{"formula": "AuCuSn8(100) surface", "sg": "C222, No. 21", "case": "6.4 Å film", "xc": "DFT (r2SCAN)", "work function [eV]": 4.20}
{"formula": "AgMg2GaSe4", "sg": "Pmn21, No. 31", "xc": "mBJ", "hole mass (harmonic mean over directions) [m_e]": 1.446}